Simulation summary

Calculations on perovskite BaZrO3 with 1 Zn for Ba in 8 formula units (stress-free, space group P1, pseudocubic axes a ≤ b ≤ c) with PBEsol (remark: not checked against measurements; includes local shifts around the defects) yield a mean polar displacement Δ_Zr along a of 0.012 Å, a site-averaged Zr polar displacement δb of 0.046 Å and a polar displacement parallel to c averaged over zirconium sites of 0.062 Å.
Calculations on SrZrO3 (perovskite, 8 f.u. cell, 1 C in place of Zr) (stress-free, space group P1, pseudocubic axes a ≤ b ≤ c) with r2SCAN+rVV10 (remark: not checked against measurements; includes local shifts around the defects) yield a mean polar displacement Δ_Zr along a of 0.038 Å, a site-averaged Zr polar displacement δb of 0.030 Å, a polar displacement parallel to c averaged over zirconium sites of 0.056 Å and an ionic polarisation (point-charge model, formal valences) of 24.0 μC/cm².